Task: estimate the r²SCAN result for the (111) surface of ZrCuSiP [P4/nmm].
Answer: surface energy 1.6 J m-2

Q: What does r²SCAN give for the (01-11) surface of barium calcium niobate [P-3m1]?
A: The surface energy is 1.0 J m-2.

Task: estimate the r²SCAN result for a (130) slab of Zr4AgN2 [Cmcm].
Answer: surface energy 1.6 J m-2

Q: What does r²SCAN+rVV10 give for the (10-11) surface of ScSbO$_{3}$ [R3m]?
A: The surface energy is 0.9 J m-2.

Task: estimate the r²SCAN result for the (001) surface of Ti4ZnGe7 [I-4m2].
Answer: surface energy 1.3 J m-2

Task: estimate the r²SCAN+rVV10 result for the (001) surface of K2TaNiSe4 [C2/c].
Answer: surface energy 0.2 J m-2

Task: estimate the r²SCAN result for the (20-21) surface of Nd$_{5}$Ge$_{3}$C [P6$_{3}$/mcm].
Answer: surface energy 0.9 J m-2

Task: estimate the r²SCAN result for the (012) surface of RhPt$_{2}$ [Immm].
Answer: surface energy 2.0 J m-2

Task: estimate the r²SCAN+rVV10 result for the (11-2) surface of Cu$_{16}$Hg$_{7}$RuSi$_{8}$Te$_{24}$S$_{8}$ [Cm].
Answer: surface energy 0.5 J m-2

Task: estimate the r²SCAN result for the (211) surface of FeB-type thorium monosilicide.
Answer: surface energy 1.3 J m-2

Q: What does r²SCAN give for the (110) surface of Sr$_{5}$Ga$_{2}$As$_{6}$ [Pbam] (remark: may be polar)?
A: The surface energy is 0.7 J m-2.

Task: estimate the r²SCAN result for the (103) surface of Ni$_{4}$FeS$_{4}$ [I-42m].
Answer: surface energy 0.7 J m-2